InGa7N8 (space group No. 8) by r²SCAN => largest principal value of the r2SCAN BTE lattice thermal conductivity tensor at room temperature 98.24 W/m·K
germanium telluride (space group No. 62) by r2SCAN+D4 => largest principal value of the r2SCAN BTE lattice thermal conductivity tensor at room temperature 5.97 W/m·K
Cd2ZnTe3 (space group No. 44), temperature: 300 by r2SCAN+rVV10 => largest principal value of the r2SCAN BTE lattice thermal conductivity tensor at room temperature 4.79 W/m·K, isotopically pure average lattice thermal conductivity at room temperature (r2SCAN, BTE) 4.53 W/m·K, four-phonon contribution to the total scattering rate of heat-carrying phonons at room temperature (BTE, r2SCAN) 24.9 %, phonon mean free path at which the normalized cumulative κL reaches 0.5 (BTE with r2SCAN, T = 300 K) 127.7 nm, a-axis lattice thermal conductivity at room temperature (r2SCAN, phonon BTE) 4.79 W/m·K, b-axis lattice thermal conductivity at room temperature from the Boltzmann transport equation with r2SCAN 4.08 W/m·K
Aurivillius-phase strontium bismuth tantalate (space group No. 36) by r²SCAN => largest principal value of the r2SCAN BTE lattice thermal conductivity tensor at room temperature 2.08 W/m·K
CaF2 (space group Fm-3m) by r²SCAN => largest principal value of the r2SCAN BTE lattice thermal conductivity tensor at room temperature 10.93 W/m·K
Ag2MgGeSe4 (space group No. 82) by r²SCAN => largest principal value of the r2SCAN BTE lattice thermal conductivity tensor at room temperature 0.53 W/m·K
HgBeTe2 (space group No. 122) by r2SCAN+rVV10 => largest principal value of the r2SCAN BTE lattice thermal conductivity tensor at room temperature 1.75 W/m·K
Mg3CdSe4 (space group No. 31), temperature: 300 by r²SCAN => largest principal value of the r2SCAN BTE lattice thermal conductivity tensor at room temperature 7.36 W/m·K, isotopically pure average lattice thermal conductivity at room temperature (r2SCAN, BTE) 6.94 W/m·K, four-phonon contribution to the total scattering rate of heat-carrying phonons at room temperature (BTE, r2SCAN) 14.2 %, phonon mean free path at which the normalized cumulative κL reaches 0.5 (BTE with r2SCAN, T = 300 K) 117.5 nm, a-axis lattice thermal conductivity at room temperature (r2SCAN, phonon BTE) 6.75 W/m·K, b-axis lattice thermal conductivity at room temperature from the Boltzmann transport equation with r2SCAN 5.90 W/m·K
GaAlAsP (space group No. 160) by r²SCAN => largest principal value of the r2SCAN BTE lattice thermal conductivity tensor at room temperature 51.76 W/m·K
wurtzite aluminum nitride (space group No. 186) by r²SCAN => largest principal value of the r2SCAN BTE lattice thermal conductivity tensor at room temperature 341.58 W/m·K
lanthanum stannate pyrochlore by r²SCAN => largest principal value of the r2SCAN BTE lattice thermal conductivity tensor at room temperature 7.44 W/m·K
Mg2SnGeP4 (space group No. 82) by r2SCAN+rVV10 => largest principal value of the r2SCAN BTE lattice thermal conductivity tensor at room temperature 18.39 W/m·K
lanthanum orthoantimonate (space group No. 14) by r²SCAN => largest principal value of the r2SCAN BTE lattice thermal conductivity tensor at room temperature 5.24 W/m·K
AgMgGaTe3 (space group Cm) by r2SCAN+rVV10 => largest principal value of the r2SCAN BTE lattice thermal conductivity tensor at room temperature 2.52 W/m·K
BaTi2O5 (space group C2) by r²SCAN => largest principal value of the r2SCAN BTE lattice thermal conductivity tensor at room temperature 3.09 W/m·K
Sr3TaAs3O (space group No. 62) by r²SCAN => largest principal value of the r2SCAN BTE lattice thermal conductivity tensor at room temperature 4.07 W/m·K